Computed values

Calculations on a silver interstitial defect (Agᵢ) in zinc-blende gallium arsenide [F4̄3m, cubic] (in its lowest form at each charge) with r2SCAN yield an Ω_rel for q = +1 with EF at the valence-band maximum of 18.2 Å³, an Ω_rel for q = +1 with EF at the conduction-band minimum of 36.0 Å³, a change in formation energy per unit tensile biaxial strain in the (001) plane for charge state +1 with the Fermi level at the valence band maximum of -95 meV/% and a rate of change of formation energy with axial tensile strain, stress applied along [110] only, charge +1, electron chemical potential at the valence band maximum of -46 meV/%.
Calculations on a chlorine interstitial defect (Clᵢ) in trimolybdenum silicide [Pm3̄n, cubic] (another low site, Cl next to 1 Si and 3 Mo, 1.39 Å from the nearest ideal Si site) with r2SCAN (remark: rough, from a coarse k-mesh) yield a trace of the relaxation volume tensor of 21.1 Å³.
Calculations on a substitutional tantalum impurity at the hafnium site adjacent to a substitutional carbon impurity at the oxygen site (Ta_Hf–C_O) in baddeleyite-type hafnium oxide (in its lowest form at each charge) with DD-r²SCAN (remark: not checked against measurements) yield an Ω_rel for q = +2 with EF at the valence-band maximum of -0.4 Å³ and an Ω_rel for q = +2 with EF at the conduction-band minimum of 2.1 Å³.
Calculations on Si on As's site next to interstitial H in cubic BAs [F-43m] (in its lowest form at each charge) with HSE06 (remark: not checked against measurements) yield a defect relaxation volume for q = 0 of 4.4 Å³, a lowest (most negative or least positive) strain derivative of the formation energy among defect orientations, (001) biaxial tension, q = 0 of -66 meV/%, an upper bound over defect orientations of the formation energy change per unit tensile biaxial strain in the (001) plane, defect charge 0 of -52 meV/%, a strain derivative of the defect formation energy for uniaxial stress along [110] (tensile strain positive), charge state 0, minimum over defect orientations of -58 meV/% and a strain sensitivity of the defect formation energy under [110] uniaxial tensile stress, signed maximum over orientations (q = 0) of -7 meV/%.
With HSE06, we obtain for a substitutional vanadium impurity at the zinc site in B4 zinc oxide (in its lowest form at each charge) (remark: not checked against measurements) an Ω_rel for q = +2 with EF at the valence-band maximum of 6.5 Å³, an Ω_rel for q = +2 with EF at the conduction-band minimum of 11.6 Å³, a change in formation energy per unit tensile biaxial strain in the (001) plane for charge state +2 with the Fermi level at the valence band maximum of -100 meV/%, a strain sensitivity of the defect formation energy under [100] uniaxial tensile stress, signed minimum over orientations (q = +2, Fermi level at VBM) of -31 meV/% and a maximum strain derivative of the defect formation energy over orientations, uniaxial tension along [100], charge state +2, Fermi level at the VBM of -23 meV/%.
With r2SCAN, we obtain for a missing oxygen atom adjacent to a substitutional chlorine impurity at the oxygen site (V_O–Cl_O) in quartz-type germanium dioxide (in the lowest form on its migration path) (remark: the pair may not be bound; a rival form or path lies close; depends on the cell's size; not checked against measurements) an Ω_rel for q = +3 with EF at the valence-band maximum of -3.5 Å³ and an Ω_rel for q = +3 with EF at the conduction-band minimum of 16.5 Å³.
Calculations on a substitutional boron impurity at the carbon site adjacent to a substitutional aluminum impurity at the silicon site (B_C–Al_Si) in 3C-silicon carbide (in its lowest form at each charge) with HSE06 (remark: not checked against measurements) yield a defect relaxation volume for q = 0 of 8.3 Å³, a strain derivative of the formation energy in charge state 0 under tensile biaxial strain in the (001) plane of -160 meV/%, a strain derivative of the defect formation energy for uniaxial stress along [110] (tensile strain positive), charge state 0, minimum over defect orientations of -130 meV/% and a strain sensitivity of the defect formation energy under [110] uniaxial tensile stress, signed maximum over orientations (q = 0) of -39 meV/%.
With r2SCAN, we obtain for a missing zirconium atom adjacent to an oxygen interstitial defect (V_Zr–Oᵢ) in Al₃Zr₄ [P6/mmm, hexagonal] (vacancy on the 2e Zr site) an Ω_rel (supercell size: 189 sites) of -2.8 Å³, a nearest defect atom–Zr distance of 1.97 Å and a separation between the O defect and the vacancy center of 1.80 Å.
Calculations on a substitutional ruthenium impurity at the indium site (Ru_In) in zinc-blende indium phosphide (in its lowest form at each charge) with r2SCAN (remark: the spin is unsure) yield an Ω_rel for q = -1 with EF at the valence-band maximum of -15.7 Å³, an Ω_rel for q = -1 with EF at the conduction-band minimum of -29.4 Å³, a change in formation energy per unit tensile biaxial strain in the (001) plane for charge state -1 with the Fermi level at the valence band maximum of 61 meV/%, a strain sensitivity of the defect formation energy under [110] uniaxial tensile stress, signed minimum over orientations (q = -1, Fermi level at VBM) of 11 meV/% and a maximum strain derivative of the defect formation energy over orientations, uniaxial tension along [110], charge state -1, Fermi level at the VBM of 49 meV/%.
With DD-r²SCAN, we obtain for a substitutional silicon impurity at the zirconium site adjacent to a substitutional carbon impurity at the oxygen site (Si_Zr–C_O) in m-zirconia (in its lowest form at each charge) (remark: not checked against measurements) an Ω_rel for q = -2 with EF at the valence-band maximum of 12.9 Å³, an Ω_rel for q = -2 with EF at the conduction-band minimum of 12.3 Å³, a change in formation energy per unit tensile biaxial strain in the (001) plane for charge state -2 with the Fermi level at the valence band maximum of -13 meV/% and a rate of change of formation energy with axial tensile strain, stress applied along [100] only, charge -2, electron chemical potential at the valence band maximum of -140 meV/%.
Calculations on a hydrogen interstitial defect adjacent to a substitutional titanium impurity at the hafnium site (Hᵢ–Ti_Hf) in hafnium silicate [I4₁/amd, tetragonal] (in its lowest form at each charge) with r2SCAN (remark: not checked against measurements) yield an Ω_rel for q = +1 with EF at the valence-band maximum of -3.8 Å³, an Ω_rel for q = +1 with EF at the conduction-band minimum of 0.2 Å³, a change in formation energy per unit tensile biaxial strain in the (001) plane for charge state +1 with the Fermi level at the valence band maximum of 81 meV/%, a strain sensitivity of the defect formation energy under [100] uniaxial tensile stress, signed minimum over orientations (q = +1, Fermi level at VBM) of -3 meV/% and a maximum strain derivative of the defect formation energy over orientations, uniaxial tension along [100], charge state +1, Fermi level at the VBM of 80 meV/%.
With DD-r²SCAN, we obtain for a substitutional hafnium impurity at the aluminum site adjacent to a substitutional hafnium impurity at the aluminum site (Hf_Al–Hf_Al) in theta-alumina (in its lowest form at each charge) (remark: not checked against measurements) a defect relaxation volume for q = 0 of 20.9 Å³, a strain derivative of the formation energy in charge state 0 under tensile biaxial strain in the (001) plane of -462 meV/% and a dE_f/dε (uniaxial stress ∥ [100], tensile ε > 0, q = 0) of -55 meV/%.